Relaxed structures from a DFT study of interstitial B at the threading edge (a-type) dislocation in SiC (P63mc)

They can include metastable forms and reference structures, such as a clean host or a free molecule. Learned potentials proposed many of the starting structures, and made any amorphous part.

The defect in the perfect supercell (BC240Si240, charge +2, net moment 1 μB), relaxed in r2SCAN:
481
Lattice="15.3883 -15.992 0 15.3883 15.992 0 0 0 10.0766" pbc="T T T"
Si 13.81 -13.28 0.028
Si 12.297 -10.642 0.007
Si 15.381 -10.645 0.002
Si 7.695 -7.996 -0.001
Si 10.769 -7.989 0.001
Si 13.848 -7.988 0.001
Si 12.313 -5.327 -0.001
Si 15.389 -5.328 -0.001
Si 20 -2.666 0
Si 23.072 -2.668 0.001
Si 26.141 -2.667 0.002
Si 3.12 -0.037 0.005
Si 18.461 0 0
Si 21.532 0 0.002
Si 24.596 0.001 0.007
Si 27.638 0.01 0.028
Si 19.998 2.665 0
Si 23.07 2.668 0.004
Si 26.137 2.677 0.012
Si 21.54 5.331 0
Si 24.613 5.337 0.004
Si 16.98 13.309 0.005
Si 30.609 0.097 0.17
C 13.843 -13.32 1.913
C 16.916 -13.347 1.878
C 12.306 -10.657 1.895
C 15.383 -10.662 1.889
C 18.464 -10.667 1.883
C 7.694 -7.996 1.887
C 10.771 -7.994 1.89
C 13.848 -7.996 1.889
C 16.926 -7.998 1.887
C 20.004 -7.999 1.885
C 6.159 -5.333 1.884
C 9.235 -5.33 1.886
C 12.312 -5.33 1.887
C 15.389 -5.331 1.887
C 18.465 -5.332 1.887
C 21.543 -5.332 1.887
C 24.621 -5.329 1.886
C 4.625 -2.669 1.878
C 7.699 -2.666 1.883
C 10.775 -2.665 1.885
C 13.851 -2.665 1.887
C 16.927 -2.666 1.887
C 20.003 -2.666 1.888
C 23.08 -2.665 1.889
C 26.157 -2.661 1.889
C 3.078 -0.003 1.883
C 6.16 0 1.88
C 9.236 0.001 1.883
C 12.312 0.001 1.885
C 15.388 0 1.887
C 18.464 0 1.888
C 21.539 0 1.89
C 24.614 0.001 1.895
C 27.689 0.002 1.913
C 4.617 2.663 1.881
C 7.696 2.666 1.883
C 10.773 2.667 1.884
C 13.849 2.666 1.886
C 16.926 2.666 1.887
C 20.002 2.666 1.889
C 23.078 2.666 1.892
C 26.153 2.668 1.898
C 6.155 5.33 1.884
C 9.234 5.332 1.884
C 12.311 5.332 1.885
C 15.388 5.332 1.885
C 18.465 5.331 1.886
C 21.542 5.331 1.889
C 24.618 5.332 1.892
C 7.694 7.996 1.885
C 10.774 7.999 1.884
C 13.85 7.998 1.884
C 16.927 7.997 1.884
C 20.005 7.995 1.885
C 12.314 10.666 1.882
C 15.39 10.663 1.881
C 18.469 10.659 1.881
C 13.861 13.346 1.878
C 16.93 13.329 1.883
C 30.768 0.005 1.965
Si 13.841 -11.533 2.533
Si 16.926 -11.54 2.507
Si 9.232 -8.882 2.521
Si 12.307 -8.876 2.523
Si 15.387 -8.876 2.52
Si 18.465 -8.881 2.516
Si 21.544 -8.883 2.516
Si 7.7 -6.221 2.518
Si 10.774 -6.216 2.519
Si 13.85 -6.215 2.519
Si 16.927 -6.216 2.518
Si 20.003 -6.219 2.518
Si 23.079 -6.22 2.517
Si 6.169 -3.56 2.515
Si 9.241 -3.555 2.517
Si 12.314 -3.552 2.518
Si 15.389 -3.552 2.518
Si 18.463 -3.554 2.519
Si 21.538 -3.555 2.519
Si 24.612 -3.556 2.52
Si 1.559 -0.9 2.528
Si 4.638 -0.897 2.508
Si 7.706 -0.891 2.514
Si 10.778 -0.888 2.516
Si 13.851 -0.888 2.518
Si 16.925 -0.889 2.519
Si 19.999 -0.889 2.52
Si 23.071 -0.89 2.523
Si 26.14 -0.89 2.533
Si 3.088 1.78 2.508
Si 6.165 1.777 2.513
Si 9.239 1.777 2.515
Si 12.313 1.777 2.517
Si 15.388 1.776 2.518
Si 18.462 1.776 2.519
Si 21.536 1.777 2.522
Si 24.609 1.779 2.527
Si 27.681 1.787 2.538
Si 4.621 4.445 2.514
Si 7.698 4.444 2.515
Si 10.774 4.442 2.516
Si 13.85 4.441 2.517
Si 16.926 4.441 2.518
Si 20.002 4.441 2.519
Si 23.077 4.444 2.522
Si 26.152 4.45 2.527
Si 9.233 7.108 2.516
Si 12.31 7.106 2.516
Si 15.389 7.104 2.516
Si 18.467 7.104 2.517
Si 21.545 7.106 2.518
Si 10.768 9.772 2.515
Si 13.849 9.768 2.514
Si 16.931 9.766 2.514
Si 20.013 9.766 2.515
Si 12.301 12.435 2.507
Si 15.391 12.429 2.509
Si 18.485 12.426 2.509
Si 15.377 -14.188 2.561
Si 29.209 -0.892 2.561
C 13.848 -11.551 4.425
C 16.925 -11.547 4.402
C 9.233 -8.884 4.415
C 12.31 -8.884 4.417
C 15.387 -8.884 4.414
C 18.465 -8.885 4.41
C 21.544 -8.884 4.41
C 7.697 -6.22 4.412
C 10.774 -6.219 4.413
C 13.85 -6.219 4.413
C 16.927 -6.22 4.413
C 20.004 -6.22 4.412
C 23.082 -6.219 4.412
C 6.162 -3.556 4.409
C 9.237 -3.555 4.41
C 12.313 -3.554 4.412
C 15.389 -3.555 4.413
C 18.465 -3.555 4.413
C 21.542 -3.555 4.413
C 24.619 -3.553 4.414
C 1.554 -0.896 4.426
C 4.631 -0.894 4.399
C 7.701 -0.89 4.408
C 10.775 -0.889 4.41
C 13.851 -0.889 4.412
C 16.926 -0.889 4.413
C 20.003 -0.889 4.414
C 23.08 -0.889 4.417
C 26.159 -0.887 4.425
C 3.08 1.779 4.402
C 6.159 1.776 4.407
C 9.235 1.777 4.409
C 12.311 1.777 4.411
C 15.388 1.777 4.412
C 18.464 1.776 4.413
C 21.541 1.776 4.416
C 24.618 1.777 4.421
C 27.695 1.778 4.43
C 4.618 4.443 4.408
C 7.696 4.443 4.409
C 10.772 4.443 4.41
C 13.849 4.443 4.411
C 16.926 4.442 4.412
C 20.004 4.442 4.414
C 23.081 4.442 4.417
C 26.158 4.443 4.421
C 9.234 7.109 4.41
C 12.31 7.108 4.41
C 15.388 7.108 4.41
C 18.467 7.107 4.411
C 21.545 7.106 4.413
C 10.771 9.774 4.41
C 13.849 9.773 4.408
C 16.929 9.772 4.408
C 20.01 9.769 4.409
C 12.307 12.439 4.402
C 15.388 12.436 4.403
C 18.479 12.43 4.399
C 15.39 -14.223 4.46
C 29.245 -0.886 4.459
Si 16.94 -13.306 5.017
Si 12.303 -10.654 5.044
Si 15.385 -10.652 5.037
Si 18.472 -10.654 5.03
Si 7.694 -7.997 5.037
Si 10.77 -7.993 5.039
Si 13.848 -7.991 5.039
Si 16.927 -7.992 5.036
Si 20.007 -7.993 5.035
Si 6.162 -5.335 5.034
Si 9.236 -5.331 5.036
Si 12.312 -5.329 5.037
Si 15.388 -5.329 5.037
Si 18.465 -5.329 5.037
Si 21.542 -5.331 5.037
Si 24.618 -5.332 5.036
Si 4.63 -2.672 5.029
Si 7.704 -2.667 5.033
Si 10.777 -2.665 5.035
Si 13.851 -2.665 5.037
Si 16.926 -2.665 5.037
Si 20.001 -2.665 5.038
Si 23.076 -2.666 5.039
Si 26.15 -2.667 5.037
Si 0.026 -0.015 5.048
Si 3.113 0.001 5.006
Si 6.174 0 5.028
Si 9.242 0 5.033
Si 12.315 0 5.035
Si 15.388 0 5.037
Si 18.463 0 5.038
Si 21.536 0 5.04
Si 24.609 0.003 5.044
Si 4.63 2.672 5.028
Si 7.703 2.668 5.033
Si 10.776 2.666 5.034
Si 13.851 2.664 5.035
Si 16.925 2.664 5.037
Si 20 2.665 5.039
Si 23.074 2.667 5.042
Si 26.147 2.672 5.047
Si 6.162 5.335 5.033
Si 9.237 5.331 5.034
Si 12.312 5.329 5.035
Si 15.388 5.327 5.035
Si 18.464 5.328 5.036
Si 21.54 5.33 5.038
Si 24.615 5.334 5.041
Si 7.696 7.997 5.035
Si 10.772 7.993 5.034
Si 13.849 7.989 5.033
Si 16.928 7.988 5.034
Si 20.007 7.99 5.035
Si 15.389 10.648 5.028
Si 18.475 10.647 5.029
Si 12.308 10.653 5.03
Si 13.838 13.306 5.017
Si 16.945 13.297 5.006
Si 13.834 -13.319 5.054
Si 27.684 0.009 5.054
C 13.842 -13.323 6.943
C 16.932 -13.283 6.909
C 12.307 -10.658 6.932
C 15.386 -10.658 6.926
C 18.467 -10.655 6.922
C 7.695 -7.996 6.926
C 10.771 -7.994 6.927
C 13.849 -7.994 6.927
C 16.926 -7.996 6.925
C 20.005 -7.995 6.924
C 6.159 -5.332 6.922
C 9.235 -5.331 6.924
C 12.312 -5.33 6.925
C 15.389 -5.331 6.926
C 18.465 -5.331 6.925
C 21.543 -5.331 6.925
C 24.62 -5.33 6.925
C 4.617 -2.664 6.918
C 7.698 -2.667 6.921
C 10.774 -2.666 6.923
C 13.851 -2.666 6.925
C 16.927 -2.666 6.925
C 20.003 -2.666 6.926
C 23.079 -2.666 6.927
C 26.155 -2.665 6.926
C 3.126 0.004 6.892
C 6.172 -0.002 6.918
C 9.24 0 6.922
C 12.313 0 6.924
C 15.388 0 6.925
C 18.464 -0.001 6.926
C 21.54 0 6.928
C 24.615 0.001 6.932
C 27.691 0.004 6.944
C 4.622 2.67 6.92
C 7.698 2.666 6.922
C 10.773 2.666 6.923
C 13.85 2.666 6.924
C 16.926 2.665 6.925
C 20.002 2.665 6.927
C 23.078 2.666 6.93
C 26.154 2.668 6.937
C 6.157 5.333 6.922
C 9.234 5.332 6.923
C 12.31 5.331 6.923
C 15.388 5.331 6.924
C 18.465 5.33 6.925
C 21.543 5.33 6.927
C 24.618 5.332 6.93
C 7.694 7.997 6.923
C 10.771 7.996 6.923
C 13.848 7.995 6.922
C 16.928 7.994 6.923
C 20.008 7.992 6.923
C 18.476 10.65 6.919
C 12.305 10.657 6.921
C 15.387 10.655 6.92
C 13.814 13.301 6.909
C 16.948 13.284 6.892
C 0.017 -0.01 7.061
Si 1.677 0.977 7.444
Si 15.381 14.052 7.444
Si 3.083 -1.779 7.548
Si 4.66 0.897 7.547
Si 16.941 11.509 7.547
Si 12.29 -12.422 7.57
Si 15.372 -12.418 7.559
Si 18.49 -12.414 7.552
Si 10.764 -9.765 7.561
Si 13.843 -9.763 7.559
Si 16.927 -9.765 7.556
Si 20.011 -9.766 7.553
Si 9.232 -7.106 7.557
Si 12.309 -7.103 7.558
Si 15.387 -7.103 7.557
Si 18.466 -7.105 7.556
Si 21.544 -7.106 7.555
Si 4.626 -4.449 7.551
Si 7.7 -4.444 7.554
Si 10.775 -4.441 7.556
Si 13.85 -4.44 7.557
Si 16.927 -4.441 7.557
Si 20.002 -4.442 7.557
Si 23.078 -4.443 7.557
Si 26.153 -4.446 7.556
Si 6.168 -1.78 7.55
Si 9.241 -1.777 7.554
Si 12.314 -1.776 7.556
Si 15.389 -1.776 7.556
Si 18.463 -1.777 7.557
Si 21.537 -1.777 7.559
Si 24.608 -1.777 7.559
Si 27.672 -1.773 7.559
Si 7.712 0.89 7.552
Si 10.779 0.889 7.554
Si 13.851 0.888 7.556
Si 16.925 0.888 7.557
Si 19.998 0.889 7.559
Si 23.07 0.891 7.562
Si 26.135 0.897 7.57
Si 29.183 0.92 7.595
Si 6.168 3.561 7.552
Si 9.239 3.556 7.554
Si 12.313 3.553 7.555
Si 15.388 3.552 7.556
Si 18.463 3.552 7.557
Si 21.537 3.554 7.56
Si 24.608 3.56 7.564
Si 7.698 6.222 7.554
Si 10.773 6.218 7.554
Si 13.849 6.215 7.554
Si 16.926 6.214 7.555
Si 20.004 6.215 7.556
Si 23.078 6.221 7.559
Si 9.232 8.883 7.555
Si 12.308 8.876 7.553
Si 15.388 8.871 7.553
Si 18.472 8.871 7.553
Si 21.546 8.881 7.555
Si 13.84 11.517 7.552
B 0.694 -0.4 8.555
C 18.445 -12.469 9.447
C 19.998 -9.784 9.448
C 21.541 -7.111 9.45
C 4.623 -4.449 9.445
C 7.697 -4.443 9.448
C 3.104 -1.791 9.444
C 6.166 -1.778 9.444
C 9.238 -1.776 9.448
C 12.313 -1.776 9.45
C 1.501 0.79 9.396
C 4.617 0.885 9.443
C 7.698 0.89 9.446
C 10.774 0.89 9.448
C 13.85 0.89 9.45
C 6.151 3.551 9.447
C 9.233 3.556 9.448
C 12.311 3.556 9.449
C 15.387 3.556 9.45
C 7.693 6.219 9.449
C 10.773 6.224 9.449
C 13.849 6.223 9.449
C 16.925 6.221 9.449
C 9.233 8.886 9.449
C 12.316 8.896 9.448
C 15.388 8.891 9.447
C 18.466 8.883 9.447
C 21.544 8.882 9.449
C 13.864 11.584 9.447
C 16.931 11.552 9.443
C 15.454 14.298 9.396
C 12.289 -12.421 9.464
C 15.366 -12.441 9.451
C 10.764 -9.766 9.456
C 13.844 -9.772 9.454
C 16.923 -9.777 9.451
C 9.232 -7.106 9.451
C 12.31 -7.107 9.453
C 15.388 -7.108 9.452
C 18.465 -7.11 9.45
C 10.774 -4.442 9.45
C 13.85 -4.442 9.451
C 16.927 -4.443 9.451
C 20.004 -4.444 9.451
C 23.081 -4.443 9.451
C 26.161 -4.437 9.451
C 15.389 -1.777 9.451
C 18.465 -1.777 9.452
C 21.54 -1.777 9.453
C 24.616 -1.774 9.454
C 27.689 -1.757 9.452
C 16.925 0.889 9.451
C 20 0.889 9.453
C 23.071 0.89 9.456
C 26.133 0.897 9.464
C 29.165 0.93 9.494
C 18.463 3.555 9.451
C 21.538 3.555 9.454
C 24.61 3.559 9.458
C 20.003 6.219 9.451
C 23.078 6.22 9.453
Si 16.889 -13.313 10.067
Si 18.459 -10.663 10.074
Si 16.926 -7.991 10.075
Si 20.002 -7.998 10.074
Si 6.166 -5.338 10.072
Si 9.238 -5.33 10.074
Si 18.464 -5.33 10.075
Si 21.539 -5.333 10.075
Si 24.616 -5.332 10.075
Si 4.649 -2.683 10.069
Si 7.708 -2.668 10.071
Si 10.778 -2.665 10.074
Si 13.852 -2.664 10.075
Si 16.926 -2.665 10.075
Si 6.173 -0.005 10.071
Si 9.241 0 10.072
Si 12.314 0.001 10.074
Si 15.388 0 10.075
Si 4.621 2.663 10.073
Si 7.699 2.667 10.072
Si 10.775 2.666 10.073
Si 13.85 2.665 10.074
Si 16.925 2.665 10.075
Si 6.157 5.331 10.073
Si 9.235 5.333 10.073
Si 12.311 5.331 10.073
Si 15.387 5.33 10.074
Si 18.464 5.329 10.075
Si 7.693 7.996 10.074
Si 10.772 7.999 10.073
Si 13.85 7.995 10.073
Si 16.928 7.993 10.073
Si 20.008 7.992 10.074
Si 12.308 10.668 10.074
Si 15.393 10.66 10.073
Si 18.479 10.651 10.071
Si 13.818 13.354 10.067

The defect in the perfect supercell (BC240Si240, net moment 1 μB), relaxed in r2SCAN:
481
Lattice="15.3883 -15.992 0 15.3883 15.992 0 0 0 10.0766" pbc="T T T"
Si 15.399 -15.977 0.002
Si 16.931 -13.321 -0.001
Si 12.311 -10.664 -0.001
Si 15.387 -10.665 -0.001
Si 18.47 -10.659 0
Si 7.693 -7.996 -0.001
Si 10.771 -7.997 -0.001
Si 13.85 -7.997 -0.001
Si 16.929 -7.996 -0.001
Si 20.01 -7.993 0
Si 6.15 -5.331 -0.001
Si 9.231 -5.332 -0.001
Si 12.311 -5.333 -0.001
Si 15.391 -5.332 0
Si 18.472 -5.331 0
Si 21.557 -5.33 0.001
Si 24.628 -5.33 0.021
Si 4.62 -2.664 0
Si 7.695 -2.666 -0.001
Si 10.772 -2.667 -0.001
Si 13.85 -2.667 0
Si 16.927 -2.666 0
Si 20.002 -2.663 0.001
Si 23.066 -2.658 0.002
Si 3.082 0.004 0
Si 6.157 0 0
Si 9.234 -0.002 0
Si 12.311 -0.003 0
Si 15.389 -0.002 0
Si 18.465 0 0
Si 21.539 0.005 0.001
Si 24.611 0.017 0.003
Si 27.694 -0.005 0.02
Si 4.62 2.669 -0.001
Si 7.696 2.665 0
Si 10.773 2.663 0
Si 13.851 2.662 0
Si 16.927 2.664 0
Si 20.002 2.669 0
Si 23.078 2.673 0
Si 6.16 5.335 0
Si 9.234 5.326 0.002
Si 12.312 5.323 0.002
Si 15.391 5.325 0.002
Si 18.463 5.334 0
Si 21.541 5.334 0
Si 24.621 5.329 0
Si 7.702 8.007 0.001
Si 10.769 7.981 0.003
Si 13.857 7.981 0.004
Si 16.924 8.003 0
Si 20.001 7.999 0
Si 15.382 10.657 0.021
Si 18.455 10.661 0
Si 16.945 13.332 0.001
Si 26.064 -2.593 0.087
Si 12.319 10.544 0.089
Si 13.946 13.39 0.084
C 13.849 -13.328 1.886
C 16.929 -13.324 1.888
C 12.31 -10.662 1.887
C 15.389 -10.662 1.887
C 18.469 -10.659 1.888
C 7.692 -7.995 1.888
C 10.771 -7.997 1.888
C 13.85 -7.997 1.888
C 16.93 -7.996 1.888
C 20.01 -7.994 1.889
C 6.153 -5.33 1.887
C 9.232 -5.331 1.888
C 12.311 -5.332 1.888
C 15.39 -5.332 1.888
C 18.469 -5.33 1.888
C 21.549 -5.327 1.888
C 24.627 -5.327 1.891
C 4.617 -2.664 1.888
C 7.694 -2.666 1.888
C 10.772 -2.667 1.888
C 13.85 -2.667 1.888
C 16.928 -2.666 1.889
C 20.005 -2.664 1.889
C 23.081 -2.661 1.888
C 26.153 -2.659 1.919
C 0.004 0.005 1.886
C 3.08 0.003 1.888
C 6.157 0 1.888
C 9.234 -0.002 1.888
C 12.311 -0.002 1.888
C 15.389 -0.002 1.888
C 18.465 0 1.889
C 21.541 0.004 1.888
C 24.616 0.007 1.888
C 27.699 -0.002 1.891
C 4.619 2.667 1.888
C 7.696 2.664 1.889
C 10.773 2.662 1.889
C 13.851 2.662 1.889
C 16.928 2.663 1.889
C 20.003 2.668 1.888
C 23.08 2.67 1.888
C 26.16 2.665 1.887
C 6.159 5.332 1.888
C 9.235 5.328 1.889
C 12.312 5.326 1.889
C 15.39 5.327 1.889
C 18.464 5.332 1.888
C 21.541 5.334 1.888
C 24.62 5.332 1.888
C 7.7 7.998 1.888
C 10.774 7.991 1.889
C 13.851 7.989 1.889
C 16.924 7.997 1.888
C 20.002 7.998 1.888
C 12.312 10.654 1.92
C 15.385 10.665 1.891
C 18.462 10.664 1.886
C 13.856 13.332 1.918
C 16.93 13.33 1.887
Si 15.391 -14.21 2.52
Si 13.849 -11.548 2.517
Si 16.929 -11.546 2.518
Si 9.232 -8.884 2.518
Si 12.31 -8.885 2.519
Si 15.39 -8.885 2.519
Si 18.469 -8.883 2.519
Si 21.547 -8.885 2.52
Si 7.693 -6.219 2.518
Si 10.771 -6.22 2.518
Si 13.85 -6.22 2.518
Si 16.929 -6.219 2.518
Si 20.007 -6.217 2.519
Si 23.081 -6.219 2.519
Si 6.156 -3.554 2.519
Si 9.233 -3.555 2.519
Si 12.311 -3.556 2.519
Si 15.388 -3.555 2.519
Si 18.466 -3.554 2.52
Si 21.54 -3.553 2.522
Si 24.605 -3.56 2.535
Si 1.544 -0.883 2.518
Si 4.619 -0.887 2.518
Si 7.695 -0.889 2.518
Si 10.772 -0.89 2.519
Si 13.85 -0.89 2.519
Si 16.927 -0.889 2.519
Si 20.003 -0.887 2.518
Si 23.076 -0.881 2.52
Si 26.153 -0.866 2.526
Si 29.243 -0.865 2.53
Si 3.08 1.779 2.519
Si 6.157 1.776 2.519
Si 9.234 1.774 2.52
Si 12.312 1.773 2.52
Si 15.389 1.774 2.52
Si 18.465 1.776 2.52
Si 21.542 1.78 2.519
Si 24.616 1.784 2.521
Si 27.699 1.781 2.522
Si 4.619 4.445 2.518
Si 7.695 4.441 2.519
Si 10.773 4.438 2.518
Si 13.851 4.439 2.519
Si 16.928 4.44 2.518
Si 20.003 4.445 2.518
Si 23.08 4.447 2.518
Si 26.159 4.444 2.517
Si 9.233 7.1 2.522
Si 12.313 7.097 2.523
Si 15.391 7.099 2.522
Si 18.465 7.107 2.519
Si 21.541 7.109 2.519
Si 10.76 9.762 2.531
Si 13.863 9.759 2.527
Si 16.93 9.772 2.52
Si 20.003 9.774 2.517
Si 12.308 12.434 2.534
Si 15.408 12.431 2.534
Si 18.469 12.438 2.52
C 15.39 -14.213 4.413
C 13.849 -11.551 4.413
C 16.929 -11.548 4.413
C 9.231 -8.885 4.413
C 12.31 -8.886 4.413
C 15.389 -8.885 4.414
C 18.469 -8.883 4.414
C 21.547 -8.884 4.415
C 7.692 -6.219 4.413
C 10.771 -6.22 4.413
C 13.85 -6.221 4.413
C 16.929 -6.22 4.414
C 20.008 -6.218 4.414
C 23.084 -6.219 4.414
C 6.155 -3.554 4.413
C 9.233 -3.555 4.413
C 12.31 -3.556 4.414
C 15.388 -3.556 4.414
C 18.465 -3.555 4.414
C 21.541 -3.554 4.414
C 24.611 -3.557 4.412
C 1.54 -0.888 4.412
C 4.617 -0.888 4.413
C 7.694 -0.89 4.413
C 10.772 -0.891 4.414
C 13.849 -0.891 4.414
C 16.927 -0.89 4.414
C 20.003 -0.889 4.413
C 23.079 -0.887 4.414
C 26.156 -0.879 4.407
C 29.238 -0.88 4.409
C 3.079 1.778 4.413
C 6.156 1.776 4.414
C 9.233 1.775 4.414
C 12.311 1.774 4.414
C 15.388 1.774 4.414
C 18.465 1.776 4.414
C 21.541 1.778 4.414
C 24.618 1.78 4.414
C 27.697 1.775 4.414
C 4.619 4.443 4.413
C 7.695 4.44 4.414
C 10.772 4.439 4.414
C 13.85 4.439 4.414
C 16.927 4.44 4.413
C 20.003 4.443 4.414
C 23.079 4.445 4.413
C 26.159 4.441 4.413
C 9.232 7.103 4.415
C 12.31 7.103 4.416
C 15.389 7.103 4.415
C 18.463 7.108 4.414
C 21.541 7.109 4.413
C 10.764 9.765 4.411
C 13.855 9.764 4.409
C 16.924 9.772 4.414
C 20.001 9.774 4.413
C 12.309 12.437 4.414
C 15.396 12.434 4.411
C 18.467 12.438 4.413
Si 13.849 -13.327 5.038
Si 16.93 -13.324 5.037
Si 12.31 -10.662 5.037
Si 15.389 -10.662 5.037
Si 18.468 -10.66 5.037
Si 7.692 -7.996 5.037
Si 10.771 -7.997 5.037
Si 13.85 -7.997 5.037
Si 16.928 -7.996 5.037
Si 20.007 -7.995 5.038
Si 6.154 -5.331 5.037
Si 9.232 -5.332 5.037
Si 12.31 -5.332 5.037
Si 15.389 -5.332 5.037
Si 18.467 -5.331 5.038
Si 21.545 -5.33 5.039
Si 24.621 -5.332 5.046
Si 4.619 -2.665 5.037
Si 7.695 -2.666 5.037
Si 10.772 -2.667 5.037
Si 13.849 -2.667 5.038
Si 16.926 -2.667 5.038
Si 20.001 -2.665 5.038
Si 23.075 -2.663 5.038
Si 26.144 -2.657 5.017
Si 0.003 0.005 5.037
Si 3.08 0.002 5.037
Si 6.157 0 5.037
Si 9.234 -0.002 5.037
Si 12.311 -0.003 5.038
Si 15.388 -0.002 5.038
Si 18.464 0 5.038
Si 21.54 0.002 5.038
Si 24.615 0.006 5.037
Si 27.697 0 5.043
Si 4.619 2.666 5.037
Si 7.695 2.663 5.037
Si 10.772 2.662 5.038
Si 13.85 2.662 5.038
Si 16.927 2.663 5.038
Si 20.002 2.667 5.037
Si 23.078 2.669 5.037
Si 26.159 2.666 5.038
Si 6.158 5.331 5.038
Si 9.233 5.326 5.038
Si 12.311 5.325 5.039
Si 15.389 5.326 5.038
Si 18.464 5.331 5.038
Si 21.541 5.333 5.037
Si 24.619 5.331 5.037
Si 7.696 7.996 5.039
Si 10.77 7.988 5.039
Si 13.851 7.988 5.038
Si 16.926 7.995 5.039
Si 20.002 7.997 5.037
Si 12.31 10.644 5.019
Si 15.387 10.659 5.045
Si 18.463 10.661 5.038
Si 13.863 13.335 5.017
Si 16.933 13.328 5.037
C 13.849 -13.333 6.927
C 16.93 -13.323 6.925
C 12.31 -10.664 6.926
C 15.389 -10.664 6.926
C 18.469 -10.659 6.926
C 7.692 -7.996 6.926
C 10.771 -7.997 6.926
C 13.85 -7.998 6.926
C 16.929 -7.997 6.926
C 20.01 -7.994 6.927
C 6.152 -5.33 6.926
C 9.232 -5.332 6.926
C 12.311 -5.333 6.926
C 15.39 -5.332 6.926
C 18.47 -5.331 6.927
C 21.552 -5.327 6.929
C 24.643 -5.318 6.93
C 4.62 -2.665 6.925
C 7.695 -2.666 6.926
C 10.772 -2.667 6.926
C 13.85 -2.667 6.926
C 16.927 -2.667 6.926
C 20.002 -2.665 6.926
C 23.072 -2.662 6.926
C 26.119 -2.64 6.881
C 0.007 0.008 6.926
C 3.08 0.002 6.926
C 6.157 0 6.926
C 9.234 -0.002 6.926
C 12.311 -0.003 6.927
C 15.388 -0.002 6.927
C 18.465 0 6.927
C 21.54 0.003 6.927
C 24.614 0.009 6.926
C 27.698 -0.024 6.928
C 4.619 2.667 6.926
C 7.695 2.664 6.926
C 10.772 2.663 6.927
C 13.85 2.662 6.927
C 16.927 2.664 6.926
C 20.003 2.667 6.926
C 23.079 2.67 6.926
C 26.16 2.66 6.927
C 6.159 5.333 6.927
C 9.233 5.327 6.927
C 12.311 5.326 6.928
C 15.389 5.326 6.927
C 18.463 5.333 6.927
C 21.541 5.333 6.926
C 24.621 5.329 6.926
C 7.702 8.001 6.929
C 10.77 7.986 6.927
C 13.853 7.986 6.927
C 16.921 8 6.928
C 20.001 7.998 6.926
C 12.311 10.616 6.885
C 15.366 10.673 6.929
C 18.458 10.664 6.928
C 16.937 13.329 6.926
C 13.891 13.351 6.88
Si 26.231 -4.398 7.526
Si 27.699 -1.861 7.523
Si 24.607 -1.767 7.535
Si 26.166 0.877 7.549
Si 29.23 0.876 7.549
Si 12.312 8.868 7.537
Si 15.38 8.896 7.55
Si 13.779 11.594 7.525
Si 15.403 14.224 7.534
Si 12.31 -12.442 7.555
Si 15.388 -12.441 7.556
Si 18.469 -12.435 7.557
Si 10.771 -9.774 7.557
Si 13.85 -9.774 7.557
Si 16.928 -9.773 7.557
Si 20.009 -9.77 7.558
Si 9.232 -7.109 7.557
Si 12.311 -7.109 7.557
Si 15.39 -7.109 7.557
Si 18.469 -7.107 7.558
Si 21.549 -7.105 7.556
Si 4.612 -4.441 7.556
Si 7.693 -4.443 7.557
Si 10.771 -4.444 7.557
Si 13.85 -4.444 7.558
Si 16.929 -4.443 7.558
Si 20.01 -4.441 7.558
Si 23.099 -4.44 7.551
Si 3.085 -1.775 7.555
Si 6.158 -1.777 7.557
Si 9.234 -1.779 7.557
Si 12.311 -1.779 7.558
Si 15.388 -1.779 7.558
Si 18.463 -1.777 7.558
Si 21.536 -1.774 7.556
Si 1.544 0.895 7.555
Si 4.62 0.891 7.557
Si 7.696 0.887 7.558
Si 10.773 0.886 7.558
Si 13.85 0.886 7.558
Si 16.926 0.887 7.558
Si 20.001 0.891 7.558
Si 23.077 0.897 7.556
Si 12.311 3.549 7.558
Si 15.389 3.55 7.558
Si 6.159 3.555 7.558
Si 9.234 3.55 7.558
Si 18.464 3.555 7.558
Si 21.54 3.558 7.557
Si 24.621 3.552 7.556
Si 7.699 6.222 7.558
Si 10.771 6.212 7.558
Si 13.852 6.211 7.558
Si 16.924 6.221 7.558
Si 20.002 6.222 7.558
Si 23.081 6.219 7.557
Si 9.244 8.898 7.551
Si 18.461 8.887 7.556
Si 21.541 8.885 7.557
Si 16.91 11.551 7.55
B 12.312 12.447 9.015
C 26.245 -4.389 9.45
C 27.701 -1.863 9.446
C 3.084 -1.774 9.45
C 24.596 -1.759 9.442
C 26.166 0.869 9.449
C 29.229 0.864 9.45
C 12.313 8.855 9.443
C 15.372 8.9 9.449
C 13.772 11.6 9.448
C 15.412 14.23 9.441
C 12.31 -12.443 9.45
C 15.386 -12.446 9.451
C 18.469 -12.435 9.451
C 10.772 -9.775 9.452
C 13.85 -9.775 9.451
C 16.928 -9.775 9.452
C 20.009 -9.769 9.452
C 9.232 -7.109 9.451
C 12.311 -7.11 9.452
C 15.39 -7.109 9.452
C 18.47 -7.108 9.452
C 21.552 -7.103 9.452
C 4.606 -4.44 9.451
C 7.69 -4.443 9.452
C 10.771 -4.444 9.452
C 13.851 -4.444 9.452
C 16.932 -4.443 9.453
C 20.017 -4.44 9.453
C 23.113 -4.432 9.452
C 6.157 -1.777 9.451
C 9.233 -1.779 9.452
C 12.311 -1.779 9.452
C 15.389 -1.779 9.452
C 18.465 -1.777 9.452
C 21.538 -1.773 9.452
C 1.544 0.895 9.45
C 4.619 0.891 9.452
C 7.695 0.888 9.452
C 10.773 0.887 9.453
C 13.85 0.886 9.453
C 16.927 0.888 9.453
C 20.002 0.892 9.452
C 23.077 0.897 9.452
C 24.623 3.548 9.451
C 6.159 3.558 9.452
C 9.234 3.552 9.452
C 12.312 3.55 9.453
C 15.389 3.551 9.452
C 18.463 3.557 9.452
C 21.541 3.558 9.452
C 7.703 6.228 9.453
C 10.773 6.213 9.453
C 13.852 6.212 9.453
C 16.922 6.226 9.453
C 20.001 6.223 9.452
C 23.082 6.219 9.452
C 9.255 8.904 9.451
C 18.459 8.888 9.451
C 21.54 8.885 9.451
C 16.898 11.557 9.451
Si 13.844 -13.332 10.075
Si 26.163 2.662 10.075
